Ag3ClI2 (space group Imm2)
functional: SCAN+rVV10
electron band mass: 0.21 mₑ

tetragonal NaAu₃ZrTe₄ (space group P4̄2m), -3.6% biaxial strain in the (100) plane, other dimensions held
functional: r2SCAN+SOC
electron band mass: 0.63 mₑ

tetragonal Nb₄Ir₄Ga₂BiSb (space group I4̄), +4.5% shear strain between [110] and [001]
functional: DFT-PBEsol
remark: doubtful
electron band mass: 0.24 mₑ

tetragonal AgScSiSe₄ (space group I4̄)
functional: DFT-HSE06
electron band mass: 0.72 mₑ

orthorhombic Lu₂SSe₂ (space group Immm)
functional: DFT-PBEsol
electron band mass: 0.33 mₑ

rhombohedral RbYIn₂Br₆ (space group R3)
functional: r2SCAN+rVV10
remark: doubtful
electron band mass: 2.22 mₑ

CdHg2Zn2S5 (space group R3m)
functional: DFT-r2SCAN
electron band mass: 0.11 mₑ

trigonal CsCaSbCl₆ (space group P312)
functional: DFT (LDA)
remark: doubtful: it relaxed to a cell whose proportions differ from the given one's by over 8%
electron band mass: 0.87 mₑ